Computed values

[DD-PBE0 on HSE06 geometries] diamond cubic Si, germanium–copper complex (Ge_Si–Cu_i), charge 0, spin 1/2, about C2v symmetry, nucleus: Si with 4 Si at 2.36 Å, 4.71 Å from the atom with the most spin, mean of 2 alike (remark: probably depends on the cell's size; the isotropic part lacks core polarization): isotropic HFCC of ²⁹Si = -26.0 MHz, anisotropic ²⁹Si hyperfine constant b (A∥ = a + 2b) = -0.31 MHz
[r2SCAN+rVV10] W(110) with no preadsorbed species, gain peak (mostly the C-C stretch of C bonded to three C and Ru) in the infrared difference spectrum (after less before, reacting groups only, field normal to the surface, 20 cm-1 line width) of the step Ru(dmbd)(CO)3 → Ru(dmbd)(CO)2* + CO* (dmbd = 2,3-dimethylbutadiene), 1.1 nm² supercell (remark: not checked against measurements; the product may have lower forms): gain in integrated IR intensity per cell, taken as that of one line of matching height = 5.7 km/mol